Computed values

Compound  Space group  Theory  Result
Mg₆Cu₂Zn  Immm  DFT (r2SCAN)  absorptive part of the interband relative permittivity at 0.5 eV 134; absorptive part of the interband relative permittivity at 0.75 eV 120; absorptive part of the interband relative permittivity at 1 eV 68; absorptive part of the interband relative permittivity at 1.25 eV 46; absorptive part of the interband relative permittivity at 1.5 eV 29; absorptive part of the interband relative permittivity at 2 eV 14
Li₂CaZrS₄  P2/m  DFT (r2SCAN)  distance between the nearest zirconium and sulfur atoms 2.55 Å; distance between the nearest lithium and sulfur atoms 2.61 Å; distance between the nearest calcium and sulfur atoms 2.75 Å
RuCu₅Zn₆  Immm  DFT (r2SCAN)  width of the hyperbolic region 0.00 eV; mean imaginary dielectric constant ε₂ due to interband transitions at wavelengths of 800 to 2500 nm 53
Gd₆RuCl₁₀  P1̄  r2SCAN+rVV10  magnetization M 0.0 μB/atom
EuY₃  Imm2  DFT (r2SCAN)  Eu 5d contribution to N(EF) in states per eV per Eu atom 0.41; Eu 4f contribution to N(EF) in states per eV per Eu atom 0.38; Y 4d contribution to N(EF) in states per eV per Y atom 0.53
EuY₂Cu₂Al₇  R3̄m  DFT (r2SCAN)  ρλ figure of merit along the worst transport axis 31.6 ×10⁻¹⁶ Ω m²
Fe₅Co₃  Im3̄m  DFT (r2SCAN)  ratio of absorption cross-section to particle volume for a small sphere suspended in water at wavelengths of 400 to 700 nm 13 μm²/μm³; ratio of absorption cross-section to particle volume for a small sphere suspended in water at wavelengths of 700 to 1350 nm 5.6 μm²/μm³
rock-salt ScAs  Fm-3m  DFT (r2SCAN)  perceptual lightness L* 71; CIELAB a* 0.00; CIELAB b* (+ yellow, − blue) 1; C*ab 1
BaCo₆As₄  I4/mmm  DFT (r2SCAN)  absorptive part of the interband relative permittivity at 0.5 eV 47; absorptive part of the interband relative permittivity at 0.75 eV 43; absorptive part of the interband relative permittivity at 1 eV 36; absorptive part of the interband relative permittivity at 1.25 eV 27; absorptive part of the interband relative permittivity at 1.5 eV 22; absorptive part of the interband relative permittivity at 2 eV 14
Ca₆Al₂Sb  Immm  DFT (r2SCAN)  perceptual lightness L* 74; CIELAB a* -1; CIELAB b* (+ yellow, − blue) -3; C*ab 3
TiMnNi₂Pt₂Al₂  P4̄m2  DFT (r2SCAN)  average Ti Bader charge 1.52 e; average Mn Bader charge 0.83 e; average Ni Bader charge -0.63 e; average Pt Bader charge -2.40 e; average Al Bader charge 1.85 e
rock-salt LaP  Fm-3m  r2SCAN+rVV10  La 5d contribution to N(EF) in states per eV per La atom 0.009; La 4f contribution to N(EF) in states per eV per La atom 0.004; P 3p contribution to N(EF) in states per eV per P atom 0.018